Simulation summary

the gas-phase dissociative ionization e⁻ + TaHCl2 → TaHCl⁺ + Cl + 2 e⁻ by PBE0-D3(BJ)//ωB97X-D3(BJ) (remark: not checked against measurements) -> minimum energy thermochemically required for the reaction at 0 K 12.72 eV
second intermediate in the aqueous cleavage of the Si-C bond of Si(OH)3-C≡CH (a cluster model of a low-k film, as made or after a plasma) by HF2⁻, 3 further explicit waters, etchant at 1 mol/L, associative path; at this point: with the bond broken and a new group on the center by ωB97M-V/SMD//B3LYP-D4 -> q_IAO(central Si) 1.98 e, leaving C atom charge (IAO) -0.52 e, Wiberg bond index (WBI) for the new Si-F bond 0.60
Zr at the Cu(111)/TiN(111) coincidence interface with N-terminated TiN, area per solute 0.66 nm², supercell with 4:3 surface cells, rotation angle 30°, in-plane strains in TiN of -2.4% and -2.4% by r2SCAN (remark: not checked against measurements; an idealized interface, with no sites tried inside the TiN; the two sides sheared, so it depends on the coverage) -> surface segregation energy, substitutional solute in bulk Cu to the Cu fracture surface, negative if bound -0.36 eV
wurtzite GaN doped with 8.33% Gd on the cation sites, (0001) film, 0% biaxial strain, one Ga44Gd4N48 SQS, single-domain by r2SCAN+rVV10 (remark: not checked against measurements) -> piezoelectric constant e33 1.04 C/m2, piezoelectric constant e31 -0.50 C/m2, piezoelectric constant e15 -0.32 C/m2, substrate-clamped piezoelectric coefficient (e31,f) -0.83 C/m2
N at the coincidence interface between Rh(111) and N-terminated TiN(111), area per solute 1.00 nm², supercell with 16:13 surface cells, rotation angle 13.9°, in-plane strains in TiN of -0.4% and -0.4% by PBEsol (remark: the same calculation in r2SCAN missed its lab check; an idealized interface, with no sites tried inside the TiN) -> effect of solute on work of separation, per solute atom, Rice-Wang (positive = cohesion-enhancing, negative = embrittling), Rh-side fracture surface carrying the solute -1.99 eV
the reaction Mo(NH)F6* + H* → Mo(NH)F5* + HF* on Mo/N-terminated β-Mo2N(001) by rev-vdW-DF2 (remark: this method missed its lab check; only an estimate, as no saddle converged) -> activation energy E_a (reference: reactants adsorbed separately) 1.22 eV
anatase titanium dioxide (I41/amd, No. 141), Mg substituting for Ti, charge -1, spin 1/2, about C2v symmetry, nucleus: O with 3 Ti at 1.93 to 1.99 Å, 2.71 Å from the atom with the most spin, mean of 4 alike by r2SCAN on HSE06 geometries (remark: this charge is never the stable one) -> nuclear quadrupole coupling constant of ¹⁷O -1.02 MHz, integrated spin magnetization in the atom's Voronoi volume 0.047 electrons
gaseous Pb(OH), name: hydroxolead by ωB97M-V//ωB97X-D3(BJ) -> Pb(6p) character of the hole left by vertical ionisation 93 %, fraction of the vertically ionized orbital outside the occupied free-atom shells 4 %, RMS radius of the orbital vacated by vertical ionization 1.9 Å
free-standing hexagonal BN monolayer with one B atom replaced by Ga by rev-vdW-DF2 (remark: depends on the cell's size; not checked against measurements) -> neutral formation energy referenced to solid Ga and α-B 4.25 eV
an isolated pair of neutral Mn and Ta atoms, lowest electronic state found, spin-unrestricted by scalar-relativistic MP2 (remark: unlike r2SCAN's) -> net number of unpaired electrons at 0.4 Å 2, net number of unpaired electrons at 0.7 Å 0.00
hcp Ru (11-21)[1-100] symmetrical tilt grain boundary containing Co, Ru-site substitution, solute areal density 4.77 nm⁻² by r2SCAN + Landauer transport (remark: this method missed its lab check on pure metals' clean boundaries; what a magnetic solute adds depends strongly on the functional; the functionals differ on the solute's moment; may not be converged) -> spin-up areal resistance 0.970 fΩ m², RA_↓ 0.825 fΩ m²
In-Ga-Zn oxide (amorphous, 10:1:1 metal atomic ratio), In atom (with a share of the trapped electrons; neighbours O at 2.15, 2.23 and 2.29 Å; nearest metal Zn at 2.72 Å; 3.75 Å from the defect) at interstitial H (charge -1; as a hydroxyl; nearest metals Zn at 2.5 Å, In at 2.6 Å, In at 2.7 Å, In at 3.4 Å and In at 3.6 Å) by LAK ΔSCF on r2SCAN geometries (remark: not checked against measurements; a learned potential made the glass; it may ionize in a larger cell; metals trap two of the electrons, and in HSE06 such forms are almost never as stable as charge +1; includes a lasting rearrangement of the glass; without the cell's charged background, about 0.2 eV higher per unit of positive charge) -> indium 3d core-level binding energy minus its mean value in the film without defects -0.48 eV
hexagonal ZnO (P63mc) with Al substituting for 6.25% of the Zn atoms (2.6×10²¹ cm⁻³), periodically repeated neutral dopants, lattice constants fixed at the undoped r2SCAN values, no SOC by HSE06 on r2SCAN geometries (remark: not checked against measurements) -> dopant-induced VB edge shift (host-core reference) -0.049 eV, unfolded spectral weight of the valence band maximum 76 %, Al contribution to the valence band maximum 0.1 %, dopant-induced CB edge shift (host-core reference) -0.349 eV, unfolded weight at the conduction band edge E_c 99 %, projection of the CBM state onto Al 2.5 %
second transition state in the aqueous oxidation of the Si-H bond of Si(GeH3)2F-H (a cluster model of SiGe) by peracetic acid, 3 further explicit waters, etchant at 1 mol/L, multistep oxidation; at this point: H-O forms, Si-H breaks, O-O breaks and H transfer by B3LYP-D4/C-PCM -> Si–H(leaving group) distance 1.579 Å, imaginary frequency (absolute value) 542 cm-1
gaseous Se(SiH3), name: (silyl)selenium by ωB97M-V without VV10//ωB97X-D3(BJ) -> magnitude of the dipole moment 0.83 D
Ce-doped polar orthorhombic HfO2 (Pca2₁) with Ce on 6.25% of cation sites, in-plane cell vectors of the polar phase's (001) plane scaled by +2% biaxial strain, own orientation of lowest energy, one special quasi-random Hf30Ce2O64 cell by PBEsol (remark: not checked against measurements) -> shortest lattice parameter of the pseudocubic cell 4.983 Å, intermediate edge length of the pseudocubic cell 5.146 Å, longest pseudocubic lattice parameter 5.352 Å